Computed values

With PBEsol, we obtain for GeSi2 (P3m1) (-1% uniaxial strain along [0001]) a hole eff. mass (directional harmonic avg.) of 0.186 m₀, a strain energy of 1.134 meV per atom and a σ_uniaxial (tensile > 0) of -1.702 GPa.

When unstrained TiO2 (anatase, I41/amd) is measured, the hole mass is 0.8 m_e. With PBEsol, we obtain for TiO2 (Pnma, orthorhombic) (shear strain of +1.5% between the [100] and [010] directions) a hole eff. mass (directional harmonic avg.) of 2.978 m₀, a strain energy of 0.274 meV per atom and a shear stress τ of 0.346 GPa.

Calculations on Al4Se3S (P3m1) with PBE+D3(BJ) yield a hole eff. mass (directional harmonic avg.) of 0.462 m₀.

Calculations on GeSi6C7 (R3m, rhombohedral) with GFN1-xTB (tight binding) yield a hole eff. mass (directional harmonic avg.) of 0.919 m₀.